Calculated properties

## gas-phase electron-impact dissociative ionization e + TeO₂Br₂ → TeOBr₂⁺ + O + 2e
r2SCAN-D4//ωB97X-D3(BJ) results
remark: not checked against measurements
0 K thermochemical limit for the reaction: 12.09 eV

## gas-phase dissociative electron attachment e⁻ + YCl3(NCMe) → YCl2(NCMe) + Cl⁻, NCMe: acetonitrile
ωB97M-V//ωB97X-D3(BJ) results
remark: not checked against measurements
0 K thermochemical limit for the reaction: 1.64 eV

## gas-phase dissociative ionization e⁻ + Te(vinyl)Cl → Te(vinyl)⁺ + Cl + 2 e⁻
ωB97M-V//ωB97X-D3(BJ) results
remark: not checked against measurements
0 K thermochemical limit for the reaction: 10.84 eV

## the gas-phase dissociative ionization e⁻ + BCl2(NSi2H6) → BCl(NSi2H6)⁺ + Cl + 2 e⁻
PBE0-D3(BJ)//ωB97X-D3(BJ) results
remark: not checked against measurements
0 K thermochemical limit for the reaction: 11.33 eV

## gas-phase dissociative ionization e⁻ + GaCl3(SMe2) → GaCl2(SMe2)⁺ + Cl + 2 e⁻
r2SCAN-D4//ωB97X-D3(BJ) results
remark: not checked against measurements
0 K thermochemical limit for the reaction: 10.88 eV

## gas-phase dissociative electron attachment e⁻ + Sn(OH)(Me-amd) → Sn(OH) + Me-amd⁻, Me-amd: N,N'-dimethylacetamidinato
PBE0-D3(BJ)//ωB97X-D3(BJ) results
remark: not checked against measurements
0 K thermochemical limit for the reaction: 1.83 eV

## the gas-phase dissociative ionization e⁻ + PH2(OH) → PH(OH)⁺ + H + 2 e⁻
ωB97M-V//ωB97X-D3(BJ) results
remark: not checked against measurements
0 K thermochemical limit for the reaction: 11.45 eV

## gas-phase electron-impact dissociative ionization e + CrO₂F₂ → CrOF₂⁺ + O + 2e
PBE0-D3(BJ)//ωB97X-D3(BJ) results
remark: not checked against measurements; the double hybrid and the other functionals disagree
0 K thermochemical limit for the reaction: 14.88 eV

## ion-pair production in the gas phase (e + Ir(CO)(N₂) → N₂⁺ + Ir(CO)⁻ + e)
ωB97M-V//ωB97X-D3(BJ) results
remark: not checked against measurements; unsure, as CCSD(T) disagrees; includes a large, rough spin-orbit shift
0 K thermochemical limit for the reaction: 16.13 eV

## gas-phase dissociative ionization e⁻ + GeHEt → GeEt⁺ + H + 2 e⁻
B2GP-PLYP-D3(BJ)//ωB97X-D3(BJ) results
remark: not checked against measurements
0 K thermochemical limit for the reaction: 9.65 eV

## gas-phase dissociative ionization e⁻ + GeH3(NMe2) → GeH2(NMe2)⁺ + H + 2 e⁻
CCSD(T)//ωB97X-D3(BJ) results
remark: not checked against measurements
0 K thermochemical limit for the reaction: 9.77 eV

## gas-phase dissociative ionization e⁻ + MoCl2(PMe3) → MoCl(PMe3)⁺ + Cl + 2 e⁻
B2GP-PLYP-D3(BJ)//ωB97X-D3(BJ) results
remark: not checked against measurements
0 K thermochemical limit for the reaction: 10.49 eV